Formula & Space group & System & Functional & Remark & Result \\
\hline
Cu2CdSiTeSe3 & Cm & aluminum dopant on a silicon site & r2SCAN with HSE06 band edges & - & transition level above valence band (0/-1) 0.11 eV; transition level below conduction band (0/-1) 1.27 eV \\
Mg2CdS3 & Fdd2 & nitrogen dopant on a sulfur site, at (0.0, 0.25, 0.37) on the 16b Wyckoff position & r2SCAN with HSE06 band edges & - & transition level above valence band (+3/+2) 0.07 eV; transition level below conduction band (+3/+2) 3.50 eV; transition level above valence band (+2/+1) 0.56 eV; transition level below conduction band (+2/+1) 3.01 eV; transition level above valence band (+1/0) 0.72 eV; transition level below conduction band (+1/0) 2.86 eV \\
ScCoC2 (111) surface & P4/nmm & outermost layer C, subsurface ScC & r²SCAN & - & work function 3.94 eV \\
GaAs0.511Sb0.489 & F-43m & random substitutional alloy & HSE06 & - & gaps to the conduction edge at other points (L) 1.24 eV \\
InGaZnO4 & P2/m & silicon diffusing interstitially, ordered crystalline, charge state +4 & r²SCAN & In r2SCAN a form with the displaced host atom further from the guest, or the host further rearranged, lies up to 0.4 eV below the lowest compact form & migration barrier (along [0 1 0]) 1.97 eV; upper bound on the migration barrier (within the (0 0 1) plane) 2.41 eV; upper bound on the migration barrier (in all three dimensions) 3.04 eV \\
Ba5SrO6 & C2/m & - & r²SCAN & - & energy above hull 13 meV/atom; cohesive energy 5.20 eV/atom; density 5.85 g/cm³ \\
W2Se3S & P-6m2 & sulfur vacancy defect & r2SCAN+rVV10 with HSE06 band edges & - & unpaired electrons (charge 0) 0.00; unpaired electrons (charge -1) 1 \\
Heusler YCu2In & Fm-3m & (111) surface, ending in Cu over In & r²SCAN & - & work function 4.11 eV \\